First-principles data

formula; space group; method; result
ZnLiI3; P-1; r2SCAN+rVV10; "electron effective mass along a direction 21° from [10−1] 0.55 mₑ; effective electron mass at 8° to the b* axis 0.84 mₑ; effective mass mn* for electrons 23° away from the c axis 1.1 mₑ"
GaK6As3; P2_1/m; r2SCAN+rVV10; "me* (15° from [100]) 0.18 mₑ; effective mass of electrons at an angle of 15° to the normal of the ab plane 0.20 mₑ; me* along b 0.44 mₑ"
TlCrPuO6; P-31c; r²SCAN; "ab-plane effective electron mass 27 mₑ; conduction-band effective mass along c 19 mₑ"
C6H13Cl3CoN2; P2_1; r2SCAN+rVV10; "me* along b 29 mₑ; effective mass mn* for electrons 8° away from the c axis 48 mₑ"
C24H32N8O6S2; P-1; r2SCAN+rVV10; "effective mass of electrons at an angle of 5° to the crystallographic b axis 12 mₑ; electron effective mass at 18° from the normal to the bc plane 20 mₑ"
C2H5N2Cl; Cmc21; r2SCAN+rVV10; "me* along b 1.5 mₑ; conduction-band effective mass along c 5.3 mₑ; electron effective mass along a 5.5 mₑ"
CsAgFe2Br8; P-3; r2SCAN+U+rVV10; "ab-plane effective electron mass 14 mₑ; conduction-band effective mass along c 36 mₑ"
C16H10N4O5; C2/c; r2SCAN+rVV10; "effective mass of electrons at an angle of 7° to the normal of the ab plane 2.0 mₑ; me* (7° from [100]) 4.5 mₑ; me* along b 13 mₑ"
La2SiO4I2; P-1; r2SCAN+rVV10; "me* (2° from [100]) 5.8 mₑ; effective mass mn* for electrons 12° away from the c axis 18 mₑ; effective electron mass at 6° to the b* axis 31 mₑ"
BaTeCl6; C2/m; r2SCAN+rVV10; "electron effective mass along a direction 14° from [101] 0.38 mₑ; me* along b 0.60 mₑ; electron effective mass along [10−1] 1.1 mₑ"
Cu4Dy4Rb2S9; C2/m; r²SCAN; "me* along b 0.30 mₑ; electron effective mass along a 1.1 mₑ"
CoGeTe; Pbca; r²SCAN; "electron effective mass along a 0.43 mₑ; me* along b 0.95 mₑ; conduction-band effective mass along c 2.6 mₑ"